Computed values

Task: estimate the r2SCAN meta-GGA result for rhombohedral NiIr2Ge3 [R-3c].
Answer: ε2 at 0.5 eV excluding the intraband (Drude) term 58, ε2 at 0.75 eV excluding the intraband (Drude) term 27, ε2 at 1 eV excluding the intraband (Drude) term 19, ε2 at 1.25 eV excluding the intraband (Drude) term 28, ε2 at 1.5 eV excluding the intraband (Drude) term 29 and ε2 at 2 eV excluding the intraband (Drude) term 16

Task: estimate the r2SCAN meta-GGA result for hexagonal TaRu7 [P-6m2].
Answer: ε2 at 3 eV excluding the intraband (Drude) term 26 and ε2 at 5 eV excluding the intraband (Drude) term 13

Q: What does r2SCAN meta-GGA give for tetragonal TaNbMo [I4mm]?
A: The ε2 at 3 eV excluding the intraband (Drude) term is 22 and the ε2 at 5 eV excluding the intraband (Drude) term is 21.

Q: What does r2SCAN meta-GGA give for tetragonal RhGeO4 [I41md]?
A: The ε2 at 0.5 eV excluding the intraband (Drude) term is 13, the ε2 at 0.75 eV excluding the intraband (Drude) term is 13, the ε2 at 1 eV excluding the intraband (Drude) term is 8.8, the ε2 at 1.25 eV excluding the intraband (Drude) term is 5.2, the ε2 at 1.5 eV excluding the intraband (Drude) term is 2.4 and the ε2 at 2 eV excluding the intraband (Drude) term is 2.5.

Q: What does r2SCAN meta-GGA give for cubic TiRhPdZn [F-43m]?
A: The ε2 at 0.5 eV excluding the intraband (Drude) term is 49, the ε2 at 0.75 eV excluding the intraband (Drude) term is 35, the ε2 at 1 eV excluding the intraband (Drude) term is 24, the ε2 at 1.25 eV excluding the intraband (Drude) term is 21, the ε2 at 1.5 eV excluding the intraband (Drude) term is 19 and the ε2 at 2 eV excluding the intraband (Drude) term is 18.

Q: What does r2SCAN meta-GGA give for orthorhombic Y3Ru3Al [Cmcm]?
A: The ε2 at 0.5 eV excluding the intraband (Drude) term is 48, the ε2 at 0.75 eV excluding the intraband (Drude) term is 40, the ε2 at 1 eV excluding the intraband (Drude) term is 43, the ε2 at 1.25 eV excluding the intraband (Drude) term is 40, the ε2 at 1.5 eV excluding the intraband (Drude) term is 32 and the ε2 at 2 eV excluding the intraband (Drude) term is 22.

Task: estimate the r2SCAN meta-GGA result for CaZn3 [R-3m].
Answer: ε2 at 0.5 eV excluding the intraband (Drude) term 106, ε2 at 0.75 eV excluding the intraband (Drude) term 62, ε2 at 1 eV excluding the intraband (Drude) term 41, ε2 at 1.25 eV excluding the intraband (Drude) term 33, ε2 at 1.5 eV excluding the intraband (Drude) term 27 and ε2 at 2 eV excluding the intraband (Drude) term 12

Q: What does r2SCAN meta-GGA give for La8Zn2Ge [C2/m]?
A: The ε2 at 3 eV excluding the intraband (Drude) term is 10 and the ε2 at 5 eV excluding the intraband (Drude) term is 4.6.

Q: What does r2SCAN+rVV10 give for tetragonal Ba4ZnIn [P4/mmm]?
A: The ε2 at 0.5 eV excluding the intraband (Drude) term is 51, the ε2 at 0.75 eV excluding the intraband (Drude) term is 31, the ε2 at 1 eV excluding the intraband (Drude) term is 24, the ε2 at 1.25 eV excluding the intraband (Drude) term is 20, the ε2 at 1.5 eV excluding the intraband (Drude) term is 15 and the ε2 at 2 eV excluding the intraband (Drude) term is 10.

Task: estimate the r2SCAN meta-GGA result for monoclinic CaAgO2 [C2/m].
Answer: ε2 at 3 eV excluding the intraband (Drude) term 2.5 and ε2 at 5 eV excluding the intraband (Drude) term 2.5

Task: estimate the r2SCAN meta-GGA result for CaIr2Zn5 [Immm].
Answer: ε2 at 3 eV excluding the intraband (Drude) term 8.6 and ε2 at 5 eV excluding the intraband (Drude) term 5.0

Task: estimate the r2SCAN+rVV10 result for monoclinic SbAs [C2/m].
Answer: ε2 at 3 eV excluding the intraband (Drude) term 24 and ε2 at 5 eV excluding the intraband (Drude) term 9.7

Task: estimate the r2SCAN+rVV10 result for trigonal Ti2CTe2 [P-3m1].
Answer: ε2 at 3 eV excluding the intraband (Drude) term 15 and ε2 at 5 eV excluding the intraband (Drude) term 7.1

Task: estimate the r2SCAN meta-GGA result for cubic HfTaTc2 [Fm-3m].
Answer: ε2 at 0.5 eV excluding the intraband (Drude) term 14, ε2 at 0.75 eV excluding the intraband (Drude) term 12, ε2 at 1 eV excluding the intraband (Drude) term 29, ε2 at 1.25 eV excluding the intraband (Drude) term 11, ε2 at 1.5 eV excluding the intraband (Drude) term 9.0 and ε2 at 2 eV excluding the intraband (Drude) term 15

Task: estimate the r2SCAN meta-GGA result for cubic V6GeAs [Pm-3].
Answer: ε2 at 0.5 eV excluding the intraband (Drude) term 64, ε2 at 0.75 eV excluding the intraband (Drude) term 46, ε2 at 1 eV excluding the intraband (Drude) term 39, ε2 at 1.25 eV excluding the intraband (Drude) term 45, ε2 at 1.5 eV excluding the intraband (Drude) term 39 and ε2 at 2 eV excluding the intraband (Drude) term 35

Q: What does r2SCAN meta-GGA give for Au2SnSb [P4/mmm]?
A: The ε2 at 3 eV excluding the intraband (Drude) term is 6.1 and the ε2 at 5 eV excluding the intraband (Drude) term is 2.9.

Task: estimate the r2SCAN meta-GGA result for cubic Sr2Ca6PtAg [Fm-3m].
Answer: ε2 at 0.5 eV excluding the intraband (Drude) term 32, ε2 at 0.75 eV excluding the intraband (Drude) term 25, ε2 at 1 eV excluding the intraband (Drude) term 25, ε2 at 1.25 eV excluding the intraband (Drude) term 24, ε2 at 1.5 eV excluding the intraband (Drude) term 14 and ε2 at 2 eV excluding the intraband (Drude) term 7.4

Q: What does r2SCAN meta-GGA give for tetragonal La2MgInN [P4/mmm]?
A: The ε2 at 3 eV excluding the intraband (Drude) term is 9.2 and the ε2 at 5 eV excluding the intraband (Drude) term is 7.6.

Task: estimate the r2SCAN meta-GGA result for hexagonal ScAuGa [P-62m].
Answer: ε2 at 0.5 eV excluding the intraband (Drude) term 1.5, ε2 at 0.75 eV excluding the intraband (Drude) term 7.9, ε2 at 1 eV excluding the intraband (Drude) term 23, ε2 at 1.25 eV excluding the intraband (Drude) term 44, ε2 at 1.5 eV excluding the intraband (Drude) term 33 and ε2 at 2 eV excluding the intraband (Drude) term 26

Q: What does r2SCAN meta-GGA give for tetragonal Pd7AlP2Te2 [I4/mmm]?
A: The ε2 at 0.5 eV excluding the intraband (Drude) term is 26, the ε2 at 0.75 eV excluding the intraband (Drude) term is 33, the ε2 at 1 eV excluding the intraband (Drude) term is 40, the ε2 at 1.25 eV excluding the intraband (Drude) term is 45, the ε2 at 1.5 eV excluding the intraband (Drude) term is 42 and the ε2 at 2 eV excluding the intraband (Drude) term is 27.

Q: What does r2SCAN meta-GGA give for hexagonal Mg4Pd2In [P63/mmc]?
A: The ε2 at 3 eV excluding the intraband (Drude) term is 6.4 and the ε2 at 5 eV excluding the intraband (Drude) term is 3.1.

Q: What does r2SCAN meta-GGA give for tetragonal Sr2Au4Ga3Bi [P-4m2]?
A: The ε2 at 0.5 eV excluding the intraband (Drude) term is 80, the ε2 at 0.75 eV excluding the intraband (Drude) term is 44, the ε2 at 1 eV excluding the intraband (Drude) term is 32, the ε2 at 1.25 eV excluding the intraband (Drude) term is 24, the ε2 at 1.5 eV excluding the intraband (Drude) term is 19 and the ε2 at 2 eV excluding the intraband (Drude) term is 16.

Q: What does r2SCAN meta-GGA give for tetragonal Mn8Ru [I4/mmm]?
A: The ε2 at 3 eV excluding the intraband (Drude) term is 19 and the ε2 at 5 eV excluding the intraband (Drude) term is 8.4.

Q: What does r2SCAN meta-GGA give for tetragonal La3Pt2Si2N3 [I4/mmm]?
A: The ε2 at 3 eV excluding the intraband (Drude) term is 6.4 and the ε2 at 5 eV excluding the intraband (Drude) term is 6.4.